{"formula": "Ti5CrC2N4", "sg": "P1", "xc": "DFT (r2SCAN)", "density of states within about 0.4 eV of the Fermi energy [states/eV per atom]": 0.330, "spin polarization near EF [%]": -4.11, "highest spin moment of any atom [μ_B]": 2.288}
{"formula": "USiS", "sg": "P4/nmm", "case": "V substituting for U, 1 in 8", "xc": "DFT (PBEsol)", "density of states within about 0.4 eV of the Fermi energy [states/eV per atom]": 1.473, "spin polarization near EF [%]": 47.72, "net magnetic moment of the simulation cell (spin only) [μ_B]": 12.25, "highest spin moment of any atom [μ_B]": 1.662}
{"formula": "Pd12Ag3Cu", "sg": "P4/mmm", "case": "neutral Pd vacancy (site 2 of 5), 32-atom cell", "xc": "DFT (PBEsol)", "density of states within about 0.4 eV of the Fermi energy [states/eV per atom]": 1.014}
{"formula": "Hf6MnAs2", "sg": "P31m, no. 157", "case": "neutral V_Hf center (14-fold site), 27-atom host supercell", "xc": "DFT (PBEsol)", "density of states within about 0.4 eV of the Fermi energy [states/eV per atom]": 0.777, "net magnetic moment of the simulation cell (spin only) [μ_B]": 0.000, "highest spin moment of any atom [μ_B]": 0.000}
{"formula": "SrPd4In6", "sg": "I-42m, no. 121", "case": "Ag_Pd center, 1 of 12 replaced", "xc": "DFT (PBEsol)", "density of states within about 0.4 eV of the Fermi energy [states/eV per atom]": 0.430}
{"formula": "NbRh4Al5", "sg": "P4/mmm, no. 123", "case": "Ti_Nb center, 1 of 4 replaced", "xc": "DFT (r2SCAN)", "density of states within about 0.4 eV of the Fermi energy [states/eV per atom]": 0.322}
{"formula": "MgGa3", "sg": "Pm-3m", "case": "neutral Ga vacancy, 32-atom cell", "xc": "r2SCAN-L", "remark": "doubtful", "density of states within about 0.4 eV of the Fermi energy [states/eV per atom]": 0.399}
{"formula": "Pd2Ag5", "sg": "C2/m, no. 12", "xc": "SOGGA", "density of states within about 0.4 eV of the Fermi energy [states/eV per atom]": 0.286}
{"formula": "Mo4CP", "sg": "I422", "xc": "DFT (PBEsol)", "density of states within about 0.4 eV of the Fermi energy [states/eV per atom]": 0.671, "mixing energy relative to Mo2P and Mo2C in the I4/mcm structure [meV per atom]": 122.5}
{"formula": "Ba2SrReO6", "sg": "C2/m, no. 12", "case": "neutral V_Ba center, 30-atom host supercell", "xc": "DFT (r2SCAN)", "density of states within about 0.4 eV of the Fermi energy [states/eV per atom]": 0.380}
{"formula": "Sc2Ni3Sn2", "sg": "R3m, no. 160", "xc": "AM05", "density of states within about 0.4 eV of the Fermi energy [states/eV per atom]": 0.673}
{"formula": "In6AlP3As4", "sg": "Cm, no. 8", "xc": "MS1", "density of states within about 0.4 eV of the Fermi energy [states/eV per atom]": 0.405}
{"formula": "AlSnS2", "sg": "R-3m, no. 166", "xc": "hybrid DFT (HSE06)", "density of states within about 0.4 eV of the Fermi energy [states/eV per atom]": 0.151}
{"formula": "ScRhCu2", "sg": "P4/mmm", "case": "neutral Rh-on-Cu antisite, 32-atom cell", "xc": "hybrid DFT (HSE06)", "density of states within about 0.4 eV of the Fermi energy [states/eV per atom]": 0.133}
{"formula": "HfZrIr4Zn2", "sg": "P4/mmm", "case": "Ta substituting for Zr, 1 in 4", "xc": "hybrid DFT (HSE06)", "remark": "doubtful", "density of states within about 0.4 eV of the Fermi energy [states/eV per atom]": 0.264}
{"formula": "La4PtSeS2", "sg": "P2/m, no. 10", "xc": "hybrid DFT (HSE06)", "density of states within about 0.4 eV of the Fermi energy [states/eV per atom]": 0.490}